DFT (r2SCAN) predicts that RbMnOSe (space group Pmmn) has a selenium 4p occupation number per atom of 4.8 and a selenium 4p band centre (filled states only, Fermi level at zero) of -2.46 eV.
DFT (r2SCAN) predicts that NaLa4AuO8 (space group Cmmm) has an EFG Vzz (Au) of 27.9 ×10²¹ V/m² and an electric field gradient asymmetry η at the gold nucleus of 0.01.
r2SCAN+SOC predicts that FeNi3Zn (space group C2/m) has a MAE per unit volume of 0.17 MJ/m³, an E_MAE of 0.015 meV per magnetic atom, a μ₀H_K of 0.45 T, a magnetic hardness parameter √(K/(μ₀M_s²)) of 0.48 and a theoretical maximum energy product of 183 kJ/m³.
DFT (r2SCAN) predicts that K2TlNp2O7 (space group Cc) has an atomisation energy per atom of 5.33 eV per atom and a ρ of 7.08 g/cm3.
r2SCAN+rVV10 predicts that AgAlGeSe4 (space group I-4) has a root mean square atomic displacement (Se, ∥ c, 298 K) of 0.124 Å and an rms displacement of Se perpendicular to c at 298 K of 0.112 Å.
DFT (r2SCAN) gives moganite-type aluminum phosphate (absolute temperature 600 K) a v_median of heat carriers along the axis of smallest κ of 1.9 km/s and a median lifetime of the phonons responsible for heat conduction along the hardest heat-flow direction of 5.4 ps.
DFT (r2SCAN) gives the 197Au Mössbauer spectrum of LaAu2Ga (space group P63/mmc) an Au quadrupole splitting of 0.76 mm/s, an EFG Vzz (Au) of 7.15 ×10²¹ V/m² and an electric field gradient asymmetry η at the gold nucleus of 0.00.
r2SCAN+U shifted to the HSE06 gap gives red bronze KMo3O9 an absorption coefficient at 589 nm from direct transitions of 10 per μm.
DFT (r2SCAN) predicts that BiGa3(BO3)4 (space group R32) has a h⁺ polaron eff. mass of 8.0 m₀.
DFT (r2SCAN) gives YSbS (space group I4/mmm) a light transmittance τv of a 10 nm layer of 44 %.
r2SCAN+rVV10 gives iodosyl trifluoride (space group P2_12_12_1) an RMS atomic displacement (F, a axis, 298 K) of 0.169 Å, a r.m.s. amplitude of vibration of fluorine parallel to the b axis at 298 K of 0.161 Å and a root mean square atomic displacement (F, ∥ c, 298 K) of 0.163 Å.
r2SCAN+SOC predicts that MnRh2 (space group Pnma) has a MAE per unit volume of 1.77 MJ/m³ and an E_MAE of 0.45 meV per magnetic atom.
r2SCAN+SOC gives Ti5VIr2 (space group P-4m2) a m_orb(V) for M ∥ a of -0.015 μ_B.
r2SCAN+SOC gives V2Pd9Zn (space group P4/mmm) an orbital contribution to the V magnetic moment with spins oriented along the c axis of 0.007 μ_B and a m_orb(V) for M ∥ a of 0.011 μ_B.
r2SCAN with HSE06 band edges predicts that La on Ba's site in BaSrO2 (space group R-3m) (in the growth that favours it most) (remark: further charges may be stable) has an energy of defect formation with the Fermi level at the gap centre of -1.66 eV.
DFT (r2SCAN) gives SrIrO3 (space group R-3c) a stiffness coefficient c11 of 305 GPa, a stiffness coefficient c12 of 172 GPa, a stiffness coefficient c13 of 136 GPa, a stiffness coefficient c33 of 239 GPa, a stiffness coefficient c44 of 73.2 GPa and a stiffness coefficient c14 of -13.1 GPa.